DFT results

formula & space group & method & energy of mixing from InSb and AlSb in the F-43m structure [meV/atom] \\
\hline
cubic Al3InSb4 & P-43m & PET-MAD-S 1.6+D3(BJ) (machine-learned potential) & 10.28 \\